orthorhombic Cu2Au3(0 0 1) surface in #71, 15.0 Å thin film; PBEsol; DOS within ~0.2 eV of EF: 0.296 states/eV per atom
rhombohedral Cu2NiBa(11-20) surface in #166, 4.2 Å thin film; BLYP; DOS within ~0.2 eV of EF: 0.705 states/eV per atom
orthorhombic NiNbTi(0 1 0) surface in #46, 9.1 Å thin film; r2SCAN+rVV10; DOS within ~0.2 eV of EF: 1.145 states/eV per atom
tetragonal NbYSi(0 0 1) surface in #129, 15.4 Å thin film; r2SCAN; DOS within ~0.2 eV of EF: 0.810 states/eV per atom